| compound | symmetry | system | method | remark | result | experiment |
|---|---|---|---|---|---|---|
| wulfenite (lead molybdate) | I4$_1$/a, no. 88 | - | DFT-r2SCAN | - | bulk modulus 76 GPa | bulk modulus 72.4 GPa (wulfenite, single crystal, 298 K, adiabatic) |
| Pd$_4$AuZn$_5$ | P4/mmm, no. 123 | - | PET-OMat-S (machine-learned potential) | - | cell volume per atom 14.8 Å3/atom | - |
| copper germanate | - | isolated sheet | HSE12 | - | electron affinity (EA) 4.12 eV | - |
| WMoSTe3 | Pm | neutral Mo vacancy (8-fold site), 24-atom cell | r2SCAN+rVV10 | - | density of states within about 0.4 eV of the Fermi energy 0.424 states/eV per atom | - |
| LaTa$_2$Ir$_2$ | I4/mmm, no. 139 | - | PET-OMat-S (machine-learned potential) | - | E$_{form}$ -0.63 eV/atom | - |
| β-molybdenum disilicide | - | tin substitutional on silicon, 16.7% Sn-doped | PBEsol+DMFT | - | maximum dynamically screened moment of a d shell in the paramagnetic state 0.059 Bohr magnetons; largest instantaneous d-electron local moment 1.694 Bohr magnetons | - |
| BaGa$_4$O$_7$ | P6$_3$/m, no. 176 | - | DFT (LDA) | doubtful: it includes the strain energy of another functional's geometry | E$_{form}$ -2.46 eV/atom | - |
| W4Mo4Cr | Fmmm | - | DFT-HSE06 | doubtful: it includes the strain energy of another functional's geometry | E$_{form}$ 0.16 eV/atom | - |
| Ti$_2$MoCu | Fm$\bar{3}$m, no. 225 | - | rev-vdW-DF2 | - | density of states within about 0.2 eV of the Fermi energy 0.810 states/eV per atom; ⟨v$_F$⟩ 3.452 10⁵ m/s | - |
| Cr$_2$NiB$_2$ | Immm, no. 71 | cobalt substitutional on nickel, sublattice concentration 1/7 | DFT-PBEsol | - | substitutional energy -0.08 eV | - |
| HfTi4C5 | I4/mmm | - | DFT-HSE06 | - | calculated VBM–CBM gap 0.00 eV | - |
| alpha-tungsten diphosphide | - | chlorine substitutional on phosphorus (6-fold site), sublattice concentration 1/24 | DFT-r2SCAN | - | lattice constant a 8.514 Å; unit cell dimension b 3.220 Å; cell length c 7.449 Å; mean distance between the dopant and its 6 nearest neighbours 2.625 Å; ΔV$_{atom}$/V$_{atom}$ 1.128 % | - |
| ZrSHBr | R3m, no. 160 | isolated sheet, 1L | rVV10 | - | E$_{form}$ -1.30 eV/atom | - |
| Al3GaInAs5 | Cm, #8 | neutral vacancy on the arsenic sublattice (VAs) (site 2 of 5), 30-atom cell, from the pure elements | PET-OMat-S (machine-learned potential) | - | defect formation enthalpy ΔH$_f$ 3.52 eV | - |
| Ti3Mo5 | C2/m | (010) surface, 11.2 Å film | DFT-r2SCAN | - | work function 4.59 eV | - |
| RbKOsO2F4 | Cm | - | DFT-PBEsol | - | E$_{form}$ -2.06 eV/atom | - |